{"compound": "Ca3Mg4Sc", "space_group": "P4/mmm", "system": "(110) surface, 8.0 Å film", "method": "PBEsol", "surface energy [J/m²]": 0.74}
{"compound": "Ti2Pt2In", "space_group": "P4/mbm", "system": "(100) surface, 11.0 Å film", "method": "vdW-DF-C09", "remark": "doubtful: it includes the strain energy of another functional's geometry", "surface energy [J/m²]": 2.38}
{"compound": "KAg3Te2", "space_group": "C2/m", "system": "(100) surface, 15.7 Å film", "method": "TM", "remark": "doubtful: it includes the strain energy of another functional's geometry", "surface energy [J/m²]": 0.49}
{"compound": "Pt2Ni3B2", "space_group": "C2/m", "system": "(110) surface, 8.4 Å film", "method": "PET-OMat-S (machine-learned potential)", "surface energy [J/m²]": 2.21}